Simulation summary

crystal; symmetry; functional; calculated band gap [eV]
Ba2RuFeO6; I4/mmm; r2SCAN; 0.18